Simulation summary

Q: What does r²SCAN give for In2CuRh4Fe (space group P4/mmm)?
A: The elastic constant (C11) is 306 GPa, the elastic constant (C12) is 105 GPa, the elastic constant (C13) is 158 GPa, the elastic constant (C33) is 248 GPa, the elastic constant (C44) is 97.4 GPa and the elastic constant (C66) is 45.4 GPa.

Task: estimate the r²SCAN result for TaAg6F12 (space group R-3).
Answer: plasma frequency 0.38 eV, rms Fermi velocity 0.53 ×10⁵ m/s, resistivity times mean free path 198 ×10⁻¹⁶ Ω m², lowest plasma frequency 0.25 eV, highest plasma frequency 0.43 eV and resistivity times mean free path along best axis 155 ×10⁻¹⁶ Ω m²

Q: What does r²SCAN give for Ba2Pd4PtSn3 (space group P-4m2)?
A: The permittivity at 633 nm (ε1) is -4.6 and the permittivity at 633 nm (ε2) is 12.

Task: estimate the r²SCAN result for TiAs (space group P6_3/mmc).
Answer: plasma frequency 2.51 eV, rms Fermi velocity 2.97 ×10⁵ m/s, resistivity times mean free path 24.9 ×10⁻¹⁶ Ω m², lowest plasma frequency 2.09 eV, highest plasma frequency 2.70 eV and resistivity times mean free path along best axis 22.9 ×10⁻¹⁶ Ω m²

Task: estimate the r²SCAN result for In2ZnBa2 (space group C2/m).
Answer: states at the Fermi level 0.68 per eV per atom

Q: What does r²SCAN shifted to the HSE06 gap with spin–orbit coupling give for Bi2TeO6 (space group P2_1/c)?
A: The refractive index at 589 nm (at 19° from c) is 2.08, the refractive index at 589 nm (along b) is 2.12 and the refractive index at 589 nm (at 15° from a) is 2.17.

Q: What does r²SCAN give for FeMn2Si (space group Pmmm)?
A: The reflectance (450 nm) is 53 %, the reflectance (550 nm) is 60 %, the reflectance (633 nm) is 56 % and the reflectance (650 nm) is 57 %.

Q: What does r²SCAN give for CoPd (space group P4/mmm)?
A: The mean interband ε2 from 800 to 2500 nm is 36.

Task: estimate the r²SCAN result for AuPt2Ca5 (space group I4/mcm).
Answer: unscreened plasma energy of free electrons 2.85 eV, least unscreened plasma energy over polarisations 2.73 eV, lowest plasmon 10.26 eV, plasmonic quality −ε1/ε2 at 633 nm 0.48, sunlight absorbed by an opaque piece 42 % and daylight through a 10 nm film 38 %

Q: What does r²SCAN+rVV10 give for Ba3O2Br2 (space group C2/m)?
A: The distance to the next valence band is 0.54 eV.

Task: estimate the r²SCAN+rVV10 result for Sb-121 Mossbauer data on Bi2Au3Sb2 (space group C2/m).
Answer: isomer shift against InSb (Sb) -2.23 mm/s, quadrupole coupling (Sb) -3.73 mm/s, field gradient Vzz (Sb) 8.50 ×10²¹ V/m² and field gradient's asymmetry (Sb) 0.17

Task: estimate the r²SCAN result for CaNiPN (space group P4/nmm).
Answer: absorption of a small sphere in water (400 to 700 nm) 10 μm²/μm³ and absorption of a small sphere in water (700 to 1350 nm) 21 μm²/μm³